## LiCdPSe<sub>4</sub> (space group I-4, No. 82)
DFT (PBEsol) results
formation energy: -0.46 eV per atom

## Pd<sub>6</sub>Ag<sub>7</sub>Hg (space group C2, No. 5)
r2SCAN meta-GGA results
formation energy: -0.08 eV per atom

## Mo2SSeTe2 (space group Pm, monoclinic), neutral Cu at an interstitial site (Cu_i), 36 atoms/cell
HSE06 hybrid DFT results
theoretical widest gap near the Fermi level: 0.895 eV
theoretical gap between filled and empty levels: 0.000 eV

## Pb<sub>4</sub>S<sub>2</sub>SeTe (space group R-3m, No. 166), (10-10) facet, 6.2 Å thick film
r2SCAN+rVV10 results
theoretical band gap: 0.57 eV

## TiVGe (space group P4/nmm), (100) surface, 10.6 Å film
HSE06 hybrid DFT results
work function: 4.09 eV

## Zr7TaC4N4 (space group Pm), neutral O interstitial, 32-atom cell
HSE03 results
density of states within about 0.4 eV of the Fermi level: 0.223 states/eV per atom

## In<sub>2</sub>Ga<sub>4</sub>P<sub>3</sub>As<sub>3</sub> (space group P-4m2, No. 115), neutral interstitial hydrogen (H<sub>i</sub>), pure-element reservoirs, 24-atom supercell
DFT (PBEsol) results
formation energy: 1.51 eV

## InAl<sub>4</sub>As<sub>2</sub>Sb<sub>3</sub> (space group Cm, No. 8)
revTPSS results
reflectance at 589 nm: 38.30 %
refractive index at 589 nm: 4.190
extinction coefficient at 589 nm: 0.475
refractive index at 193 nm: 0.901
extinction coefficient at 193 nm: 2.288

## In2TeSe (space group P-6m2), As substituting for Te, 25% As
PBEsol+D3(BJ) results
remark: doubtful
net spin moment of the cell: 0.006 μB
largest spin moment on one atom: 0.003 μB

## TaNbV2N4 (space group P-6m2), F substituting for N (next to 3 Ta and 3 V), 1 in 16
r2SCAN meta-GGA results
remark: doubtful
density of states within about 0.4 eV of the Fermi level: 0.363 states/eV per atom
spin polarisation near the Fermi level: 27.27 %
net spin moment of the cell: 2.514 μB
largest spin moment on one atom: 1.356 μB

## Cs<sub>2</sub>BaI<sub>4</sub> (space group C2/m, No. 12), (010) facet, 10.1 Å thick film
HSE06 hybrid DFT results
ionization energy: 6.49 eV

## Ni<sub>3</sub>Te<sub>2</sub>Se<sub>4</sub> (space group C2/m, No. 12), (110) facet, 10.8 Å thick film
HSEsol results
theoretical band gap: 0.00 eV